## MgYPt2Si2 (space group P-3m1)
DFT-PBEsol results
C33: 147.0 GPa
C44: 46.28 GPa
direction-averaged Drude plasma frequency: 5.429 eV
basal-plane Drude plasma energy ħω_p: 6.031 eV
bare c-axis plasma frequency ω_p,c: 3.961 eV
bulk resistivity × MFP, directional mean: 12.02 10⁻¹⁶ Ω m²

## TaMo8 (space group I4/mmm)
DFT-PBEsol results
C33: 494.9 GPa
C44: 110.7 GPa
Poisson's ratio (Hill): 0.296
isotropic aggregate V_P: 6.298 km s⁻¹
transverse sound velocity v_t of the polycrystalline aggregate: 3.390 km s⁻¹
Debye temperature from elastic wave velocities: 451.4 K

## CsSnO6I (space group P312)
PBE0+SOC results
C33: 48.71 GPa
C44: 10.93 GPa
Poisson's ratio (Hill): 0.309
isotropic aggregate V_P: 4.147 km s⁻¹
transverse sound velocity v_t of the polycrystalline aggregate: 2.179 km s⁻¹
Debye temperature from elastic wave velocities: 274.6 K

## CaRuPtSi2 (space group I-4m2)
DFT-PBEsol results
C33: 223.8 GPa
C44: 78.15 GPa
direction-averaged Drude plasma frequency: 4.358 eV
basal-plane Drude plasma energy ħω_p: 4.068 eV
bare c-axis plasma frequency ω_p,c: 4.888 eV
bulk resistivity × MFP, directional mean: 16.29 10⁻¹⁶ Ω m²

## SrCd2TeO6 (space group R-3)
DFT-HSE06 results
C33: 192.3 GPa
C44: 56.87 GPa
Poisson's ratio (Hill): 0.283
isotropic aggregate V_P: 5.623 km s⁻¹
transverse sound velocity v_t of the polycrystalline aggregate: 3.095 km s⁻¹
Debye temperature from elastic wave velocities: 427.2 K

## RePt8 (space group I4/mmm)
DFT-PBEsol results
C33: 400.1 GPa
C44: 117.2 GPa
Poisson's ratio (Hill): 0.357
isotropic aggregate V_P: 4.432 km s⁻¹
transverse sound velocity v_t of the polycrystalline aggregate: 2.090 km s⁻¹
Debye temperature from elastic wave velocities: 284.2 K

## NaRhCl6 (space group R-3)
WC results
C33: 44.80 GPa
C44: 7.73 GPa
Poisson's ratio (Hill): 0.354
isotropic aggregate V_P: 3.328 km s⁻¹
transverse sound velocity v_t of the polycrystalline aggregate: 1.583 km s⁻¹
Debye temperature from elastic wave velocities: 187.9 K

## Hf2Nb2N3 (space group I4/mmm)
DFT-PBEsol results
C33: 476.7 GPa
C44: 115.3 GPa
Poisson's ratio (Hill): 0.267
isotropic aggregate V_P: 6.385 km s⁻¹
transverse sound velocity v_t of the polycrystalline aggregate: 3.602 km s⁻¹
Debye temperature from elastic wave velocities: 516.5 K

## GaVO4 (space group I-4)
DFT-r2SCAN results
C33: 38.92 GPa
C44: 4.10 GPa
Poisson's ratio (Hill): 0.131

## Rb2PdF5 (space group P4/mmm)
DFT-HSE06 results
C33: 108.5 GPa
C44: 5.92 GPa
Poisson's ratio (Hill): 0.290
isotropic aggregate V_P: 3.071 km s⁻¹
transverse sound velocity v_t of the polycrystalline aggregate: 1.671 km s⁻¹
Debye temperature from elastic wave velocities: 203.9 K

## ScPt5Si (space group P4/mmm)
DFT-PBEsol results
C33: 351.5 GPa
C44: 94.40 GPa
Poisson's ratio (Hill): 0.313
isotropic aggregate V_P: 4.718 km s⁻¹
transverse sound velocity v_t of the polycrystalline aggregate: 2.459 km s⁻¹
Debye temperature from elastic wave velocities: 329.3 K

## NaCaLuF6 (space group P3)
DFT-PBEsol results
C33: 153.8 GPa
C44: 49.69 GPa
Poisson's ratio (Hill): 0.272
isotropic aggregate V_P: 5.226 km s⁻¹
transverse sound velocity v_t of the polycrystalline aggregate: 2.926 km s⁻¹
Debye temperature from elastic wave velocities: 425.9 K